Computed values

| Crystal | Symmetry | Functional | Formation energy [eV per atom] |
|---|---|---|---|
| rhombohedral Sc4Ru2RhIn | R-3m, no. 166 | r2SCAN | -0.69 |